Relaxed structures from a DFT study of Ir(Me-amd)(CO)2 adsorbed on Ir(111) precovered with 7.4 Si per nm²

They can include metastable forms and reference structures, such as a clean host or a free molecule. Learned potentials proposed many of the starting structures, and made any amorphous part.

A slab (Ir150Si12), relaxed in rev-vdW-DF2 with the first 100 atoms held:
162
Lattice="13.643 0 0 -6.8215 11.8152 0 0 0 30" pbc="T T F"
Ir 1.364 0.788 6
Ir 4.093 0.788 6
Ir 6.821 0.788 6
Ir 9.55 0.788 6
Ir 12.279 0.788 6
Ir 0 3.151 6
Ir 2.729 3.151 6
Ir 5.457 3.151 6
Ir 8.186 3.151 6
Ir 10.914 3.151 6
Ir -1.364 5.514 6
Ir 1.364 5.514 6
Ir 4.093 5.514 6
Ir 6.822 5.514 6
Ir 9.55 5.514 6
Ir -2.729 7.877 6
Ir 0 7.877 6
Ir 2.729 7.877 6
Ir 5.457 7.877 6
Ir 8.186 7.877 6
Ir -4.093 10.24 6
Ir -1.364 10.24 6
Ir 1.364 10.24 6
Ir 4.093 10.24 6
Ir 6.822 10.24 6
Ir 0 0 8.228
Ir 2.729 0 8.228
Ir 5.457 0 8.228
Ir 8.186 0 8.228
Ir 10.914 0 8.228
Ir -1.364 2.363 8.228
Ir 1.364 2.363 8.228
Ir 4.093 2.363 8.228
Ir 6.822 2.363 8.228
Ir 9.55 2.363 8.228
Ir -2.729 4.726 8.228
Ir 0 4.726 8.228
Ir 2.729 4.726 8.228
Ir 5.457 4.726 8.228
Ir 8.186 4.726 8.228
Ir -4.093 7.089 8.228
Ir -1.364 7.089 8.228
Ir 1.364 7.089 8.228
Ir 4.093 7.089 8.228
Ir 6.821 7.089 8.228
Ir -5.457 9.452 8.228
Ir -2.729 9.452 8.228
Ir 0 9.452 8.228
Ir 2.729 9.452 8.228
Ir 5.457 9.452 8.228
Ir 0 1.575 10.456
Ir 2.729 1.575 10.456
Ir 5.457 1.575 10.456
Ir 8.186 1.575 10.456
Ir 10.914 1.575 10.456
Ir -1.364 3.938 10.456
Ir 1.364 3.938 10.456
Ir 4.093 3.938 10.456
Ir 6.822 3.938 10.456
Ir 9.55 3.938 10.456
Ir -2.729 6.301 10.456
Ir 0 6.301 10.456
Ir 2.729 6.301 10.456
Ir 5.457 6.301 10.456
Ir 8.186 6.301 10.456
Ir -4.093 8.665 10.456
Ir -1.364 8.665 10.456
Ir 1.364 8.665 10.456
Ir 4.093 8.665 10.456
Ir 6.821 8.665 10.456
Ir -5.457 11.027 10.456
Ir -2.729 11.027 10.456
Ir 0 11.027 10.456
Ir 2.729 11.027 10.456
Ir 5.457 11.027 10.456
Ir 1.364 0.788 12.684
Ir 4.093 0.788 12.684
Ir 6.821 0.788 12.684
Ir 9.55 0.788 12.684
Ir 12.279 0.788 12.684
Ir 0 3.151 12.684
Ir 2.729 3.151 12.684
Ir 5.457 3.151 12.684
Ir 8.186 3.151 12.684
Ir 10.914 3.151 12.684
Ir -1.364 5.514 12.684
Ir 1.364 5.514 12.684
Ir 4.093 5.514 12.684
Ir 6.822 5.514 12.684
Ir 9.55 5.514 12.684
Ir -2.729 7.877 12.684
Ir 0 7.877 12.684
Ir 2.729 7.877 12.684
Ir 5.457 7.877 12.684
Ir 8.186 7.877 12.684
Ir -4.093 10.24 12.684
Ir -1.364 10.24 12.684
Ir 1.364 10.24 12.684
Ir 4.093 10.24 12.684
Ir 6.822 10.24 12.684
Ir 2.733 0.008 14.885
Ir 5.453 0.001 14.91
Ir 8.179 0.004 14.905
Ir 10.923 0.001 14.884
Ir 1.372 2.365 14.882
Ir 4.086 2.361 14.91
Ir 6.827 2.358 14.887
Ir 9.551 2.363 14.888
Ir 12.268 2.355 14.902
Ir -2.728 4.732 14.905
Ir -0.005 4.729 14.886
Ir 2.732 4.724 14.909
Ir 5.463 4.718 14.867
Ir 8.182 4.72 14.887
Ir -4.095 7.094 14.91
Ir -1.36 7.088 14.904
Ir 1.375 7.086 14.898
Ir 4.098 7.088 14.918
Ir 6.818 7.091 14.92
Ir 2.714 9.449 14.892
Ir -5.452 9.456 14.898
Ir -2.717 9.451 14.867
Ir 0.003 9.451 14.903
Ir 5.45 9.46 14.893
Ir 6.815 11.812 14.913
Ir 2.696 1.563 17.114
Ir 8.19 1.601 17.13
Ir 10.879 1.556 17.114
Ir 1.325 3.929 17.125
Ir 6.8 3.933 17.125
Ir 0.043 6.288 17.136
Ir 2.716 6.327 17.145
Ir 5.446 6.289 17.132
Ir 1.34 8.643 17.127
Ir -4.104 8.685 17.141
Ir -1.38 8.697 17.134
Ir -5.418 11.026 17.149
Ir -2.77 10.991 17.132
Ir 5.429 11.017 17.125
Ir 0.029 1.598 17.184
Ir 5.474 1.603 17.184
Ir -1.342 3.949 17.176
Ir 9.542 3.915 17.168
Ir 4.133 3.964 17.181
Ir -2.739 6.313 17.172
Ir 8.191 6.325 17.196
Ir 4.109 8.667 17.247
Ir 6.813 8.671 17.165
Ir -0.016 10.999 17.179
Ir 2.755 11.049 17.159
Si 2.607 4.784 18.946
Si -1.226 7.164 18.945
Si 6.826 11.687 18.946
Si 8.196 0.105 18.995
Si 3.966 2.326 18.979
Si 12.177 2.27 18.98
Si -2.731 4.743 19.035
Si 8.075 4.678 18.991
Si 5.482 7.723 19.028
Si 8.262 7.942 19.026
Si 2.585 9.43 18.988
Si -1.469 11.737 18.99
